Simulation summary

Compound  Space group  System  Theory  Remark  Result
cleavage of hydrogen from surface-bound CH3C(CH3)N, with CH3C(CH2)N and H both staying adsorbed, on Mo3Si(110) terminated by silicon  -  -  rev-vdW-DF2  not checked against measurements  reaction energy E_rxn, non-interacting separate adsorbates 0.15 eV
NiSi2  No. 225  unsupported (100) film with a thickness of 0.72 nm, made, 5-atomic-layer slab with two Si-terminated surfaces  PBEsol on rescaled r²SCAN geometries  this method missed its lab check on elements' work functions  work function Φ 4.96 eV